First-principles data

monoclinic NbHfS4 [C2/m] | r2SCAN+rVV10 | ħω_p: 3.27 eV | √⟨v_F²⟩: 4.66 ×10⁵ m/s | ρλ: 22.2 ×10⁻¹⁶ Ω m² | lowest Drude plasma frequency: 1.12 eV | ωp,max: 4.21 eV | ρλ product along the best axis: 14.0 ×10⁻¹⁶ Ω m²
monoclinic Zn3Ni2Sc2 [C2/m] | r2SCAN | ε1 at 633 nm: -5.0 | imaginary permittivity ε″ at 633 nm: 16
AcCoN3 [C2/m] | r2SCAN | distance to the convex hull: 0.0 meV/atom | cohesion energy: 5.09 eV atom⁻¹ | mass per unit volume: 6.49 g/cm^3 | formation energy per atom including spin-orbit coupling: -0.567 eV atom⁻¹
triclinic C8H18O12U [P-1] | r2SCAN+rVV10 | effective mass of holes at 7° to the c-axis: 12 m0 | effective mass of holes at an angle of 22° to [111]: 34 m0